Computed values

formula  space group  case  theory  conduction band minimum below the vacuum level [eV]  experiment
rutile TiO2  P42/mnm  (001) surface, 7.4 Å film  HSE06  3.52  TiO2 (rutile, P42/mnm): electron affinity 4 eV
theta-Al2O3  C2/m, No. 12  (001) surface, 16.4 Å film  PBE  3.97  Al2O3 (phase not stated): electron affinity 1.92 eV